TiW in R3, #146, Nb on the Ti site (12-fold site), site fraction 1/16
functional: PBEsol
D(E) averaged from about 0.4 eV below to about 0.4 eV above EF: 1.081 states/eV per atom

BaAuZn₂Ga in I4mm, #107, neutral Au vacancy, 25-atom supercell, referenced to the pure elements
functional: PET-OMAD-S (machine-learned potential)
E_f: 1.68 eV